Calculated properties

amorphous SiO2 with 4.1 OH per nm², cell's unreacted O-H bonds (1, held in place) around the step O-H* + SiMe3Cl → O-SiMe3* + HCl, 1.5 nm² cell; PBEsol Born charges (remark: not checked against measurements; one small patch, and a learned potential made the glass; the product may have lower forms; rough, from few k-points); total IR intensity of their stretching modes after the reaction step (electric field normal to the surface) 5 km/mol
freestanding (011)-oriented HfO2 thin film 12 cation layers thick, cut from the ferroelectric orthorhombic Pca2_1 phase, c-axis polarization, per 37 Å² cell: 1 extra F⁻ on the positive side, 1 F in place of O on the negative side; r2SCAN+rVV10 (remark: not checked against measurements); mean cation–anion bond length in cation layer 1 (numbered from the positively polarized face) 2.066 angstrom; mean cation–anion bond length in cation layer 2 (numbered from the positively polarized face) 2.126 angstrom; mean cation–anion bond length in cation layer 3 (numbered from the positively polarized face) 2.134 angstrom; mean cation–anion bond length in cation layer 4 (numbered from the positively polarized face) 2.132 angstrom; mean cation–anion bond length in cation layer 5 (numbered from the positively polarized face) 2.132 angstrom; mean cation–anion bond length in cation layer 6 (numbered from the positively polarized face) 2.131 angstrom
non-crystalline Si3N4 with 4.3 surface NH2 and 4.3 surface NH per square nanometer, tricarbonyl(trimethylenemethane)ruthenium adsorbed on a full inhibitor layer of butyltrihydroxysilane (bound by Si(nBu)(OH)3 + NH2* → SiC4H11O3* + NH3; 3.4 per nm²), 1.16 nm² periodic slab model; r2SCAN+rVV10 (remark: not checked against measurements; one patch of a glass that a learned potential made; the slab has a lower form); energy of molecular adsorption, with negative values meaning bound -0.55 eV
reaction RhF2(OH)(g) → RhF2(g) + OH(g); r2SCAN-D4//ωB97X-D3(BJ) (remark: not checked against measurements); bond dissociation energy (BDE) at 0 K 2.49 eV
a-InGaO (In:Ga = 1:5), 12 In atoms, pristine structure from quench run 2; LAK on r2SCAN geometries (remark: such values missed their lab check, which had only other elements; a learned potential made the glass); mean abs(C_Q) of In-115 over all sites 231 MHz; average absolute nuclear quadrupole coupling constant (C_Q) of ¹¹⁵In for the 3 sites with 5-fold oxygen coordination 222 MHz; average absolute nuclear quadrupole coupling constant (C_Q) of ¹¹⁵In for the 9 sites with 6-fold oxygen coordination 234 MHz
HO2 adsorbed on hydroxylated α-Al2O3(0001) with 15.3 × 10¹⁴ bridging OH per cm², adsorbed without dissociation, 0.73/nm²; ωB97M-V//r2SCAN+rVV10 (remark: not checked against measurements); binding energy to the surface (negative if bound) -0.88 eV
bare Ru(0001), tricarbonyl(trimethylenemethane)ruthenium adsorbed on a full inhibitor layer of benzotriazole (bound by benzotriazole → C6H5N3*; 1.9 per nm²), 1.57 nm² cell, gas at 10 Pa; transition-state theory on optB88-vdW//r2SCAN+rVV10 (remark: not checked against measurements; with estimated vibrations); base-10 logarithm of the equilibrium fractional coverage of the intact adsorbate at 250 °C, without reactions -6.0
amorphous In-Ga-Zn oxide (In:Ga:Zn = 1:3:6), O atom (neighbours Ga at 1.84 Å (which has 3 O), Ga at 1.85 Å (4 O), Zn at 1.96 Å (4 O); 3.06 Å from the defect) at an O vacancy (charge +1; the missing O was bonded to 2 Ga and 2 Zn; nearest metals Ga at 1.9 Å, Zn at 2.4 Å, Zn at 2.4 Å, Ga at 2.7 Å and Ga at 3.5 Å); LAK on r2SCAN geometries (remark: a learned potential made the glass; this form is never the stable one in HSE06); s-orbital spin population in the atom's PAW sphere 0.005 electrons; spin-up minus spin-down p occupancy of the atom's PAW sphere 0.071 electrons
gas-phase reaction ZrF3(OH) → ZrF2(OH) + F; r2SCAN-D4//PBE0-D3(BJ) (remark: not checked against measurements); bond dissociation energy at 298 K (as an enthalpy) 649.1 kJ/mol
an O vacancy holding one H in amorphous InGaZnO4, charge -1, with H bonded to Zn at 1.61 Å, Zn at 1.65 Å, and 2.50 Å from the nearest O; r²SCAN (remark: a learned potential made the glass; this method's wavenumbers just missed their lab check); harmonic ν_max of H 1823 cm-1; net atomic charge of H from Bader analysis -0.42 e
(0001)-oriented 4H-SiC whose topmost Si atoms each carry one chemisorbed H, aniline adsorbed, 0.98 nm² periodic slab model; transition-state theory on ωB97M-V//r2SCAN+rVV10 (remark: not checked against measurements; on the hexagonally stacked one of this polytype's two terraces); Arrhenius E_a for molecular desorption at 250 °C 0.46 eV; log10 of the first-order rate constant for molecular desorption in s⁻¹ at 150 °C 10.9; log10 of the first-order rate constant for molecular desorption in s⁻¹ at 250 °C 12.0; log10 of the first-order rate constant for molecular desorption in s⁻¹ at 350 °C 12.7; log10 of the first-order rate constant for molecular desorption in s⁻¹ at 450 °C 13.1
gaseous 1,3-diisopropyltriazene (Htriaz), N atom (bonded to 2 N), isolated molecule; r2SCAN ΔSCF on r2SCAN+rVV10 geometries; N 1s photoelectron peak position on a vacuum-referenced binding-energy scale calibrated with one experimental line 406.37 eV; N 1s binding energy shift relative to N bonded to 3 H in gas-phase NH3 0.85 eV; N 1s CLS in the initial-state approximation, relative to N bonded to 3 H in an isolated NH3 molecule 2.42 eV; screening contribution to the N 1s binding energy shift with respect to N bound to 3 H atoms in gaseous NH3 -1.57 eV